Simulation summary

amorphous multicomponent oxide with In, Ga and Zn cations in a mole ratio of 3:1:1, O atom (bonded to 1 In and 2 Ga; 3.92 Å from the defect) at an O vacancy (charge +2; the missing O was bonded to 2 In and 1 Ga; nearest metals Ga at 2.1 Å, In at 2.2 Å, In at 2.3 Å, In at 3.2 Å and Zn at 3.3 Å)
functional: LAK on r²SCAN geometries
remark: such values missed their lab check; a learned potential made the glass; includes a lasting rearrangement of the glass
¹⁷O quadrupole coupling constant (C_Q): 4.21 MHz

amorphous In-Zn oxide (In:Zn = 1:5), O atom (bonded to 4 Zn; 3.06 Å from the defect) at an O vacancy holding one H (charge +1; as H on metal; the missing O was bonded to 1 In and 3 Zn; nearest metals In at 2.0 Å, Zn at 2.1 Å, Zn at 2.3 Å, Zn at 3.1 Å and Zn at 3.2 Å)
functional: HSE06 on r²SCAN geometries
remark: such values missed their lab check; a learned potential made the glass
¹⁷O quadrupole coupling constant (C_Q): 1.80 MHz

amorphous multicomponent oxide with In, Ga and Zn cations in a mole ratio of 4:1:1, O atom (bonded to 2 In and 1 Zn; to 3 In and 1 Zn without the defect; 2.99 Å from the defect) at an O vacancy (charge +2; the missing O was bonded to 2 In and 1 Zn; nearest metals Zn at 1.9 Å, In at 1.9 Å, In at 2.3 Å, In at 3.1 Å and In at 3.2 Å)
functional: DFT-r2SCAN
remark: such values missed their lab check; a learned potential made the glass
¹⁷O quadrupole coupling constant (C_Q): -4.43 MHz
η (EFG): 0.66

amorphous In-Ga oxide (In:Ga = 3:1), O atom (bonded to 1 In and 3 Ga at 1.89 to 2.16 Å), defect-free, quenched sample 5
functional: DFT-r2SCAN
remark: such values missed their lab check; a learned potential made the glass
¹⁷O quadrupole coupling constant (C_Q): 2.38 MHz
η (EFG): 0.59

amorphous In-Ga-O with In:Ga = 2:1, O atom (bonded to 3 In and 1 Ga at 1.98 to 2.19 Å), defect-free, melt-quenched sample 5
functional: DFT-r2SCAN
remark: such values missed their lab check; a learned potential made the glass
¹⁷O quadrupole coupling constant (C_Q): -2.15 MHz
η (EFG): 0.04

amorphous In-Zn-O with In:Zn = 1:1, O atom (bonded to 2 In and 2 Zn; 3.56 Å from the defect) (the higher in coupling of 2 such) at an O vacancy (charge +2; the missing O was bonded to 1 In and 2 Zn; nearest metals Zn at 2.0 Å, Zn at 2.1 Å, In at 2.2 Å, Zn at 3.4 Å and Zn at 3.6 Å)
functional: LAK on r²SCAN geometries
remark: such values missed their lab check; a learned potential made the glass; the sign means little, as η is near 1
¹⁷O quadrupole coupling constant (C_Q): 2.45 MHz

amorphous In-Ga-Zn oxide (In:Ga:Zn = 10:1:1), O atom (bonded to 4 In; 3.74 Å from the defect) at interstitial H (charge -1; as H on metal; nearest metals In at 1.7 Å, Zn at 2.2 Å, Ga at 3.0 Å, In at 3.1 Å and In at 3.5 Å)
functional: HSE06 on r²SCAN geometries
remark: such values missed their lab check; a learned potential made the glass; usually not the lowest form at this charge; includes a lasting rearrangement of the glass
¹⁷O quadrupole coupling constant (C_Q): 2.33 MHz

amorphous multicomponent oxide with In, Ga and Zn cations in a mole ratio of 1:2:1, O atom (bonded to 2 Ga and 1 Zn; 3.71 Å from the defect) at interstitial H (charge +1; as a hydroxyl; nearest metals Ga at 2.3 Å, Ga at 2.6 Å, In at 2.7 Å, Ga at 2.8 Å and In at 3.0 Å)
functional: HSE06 on r²SCAN geometries
remark: such values missed their lab check; a learned potential made the glass
¹⁷O quadrupole coupling constant (C_Q): 5.53 MHz